compound & system & functional & remark & result \\
\hline
anatase phase of TiO$_2$ & (101) film at +0.5% biaxial strain, space group C2/m & HSE06 on r2SCAN+rVV10 geometries & not checked against measurements & calculated band gap 3.69 eV \\
Pca21-phase HfO$_2$ in which Ce fills adjacent cation planes normal to a in turn, on 12.5% of the cation sites & stress-free, Hf28Ce4O64 cell, uniform polarization reversal with oxygen crossing the cation planes, through Pbcm & HSE06 on r2SCAN+rVV10 geometries & - & calculated band gap (at the transition state) 3.79 eV \\